Calculations on a Ga atom (neighbours O at 1.81, 1.83, 1.94 and 1.97 Å; nearest metal Zn at 2.87 Å) in reduced-density amorphous InGaZnO4 (ρ = 4.75 g cm⁻³) (undefected host, quenched structure no. 7) with HSE06 ΔSCF on r2SCAN geometries (remark: not checked against measurements; a learned potential made the glass) yield an EB(Ga 2p) − ⟨EB(Ga 2p, defect-free film)⟩ of 0.35 eV.

With DFT-PBEsol, we obtain for Ti_3 on low-temperature (α) cristobalite SiO2(101), 4.9 F·nm⁻² (without surface reaction) (remark: the same calculation in r2SCAN+rVV10 missed its lab check; rests on an intact structure that is metastable against reacting with the surface; the flat form isn't level) an energy of the heaped or upright form less the flat-lying form of -0.01 eV.

With rev-vdW-DF2, we obtain for an ordered monolayer of the phosphonic acid C18H39O3P (R-PO(OH)2 → RPO3H* + H*, R = octadecyl, H* on a surface anion) on clean monoclinic HfO2(-111) (surface density 4.58 molecules per nm², 2 in each cell) (remark: a proton has passed between the heads, so the equation gives their average form) a tail gauche bond count of 0 per cell, a mean count of surface attachment bonds of 1.5 per molecule and an average distance from the adsorbate's O to the surface Hf atoms it is bonded to of 2.16 angstrom.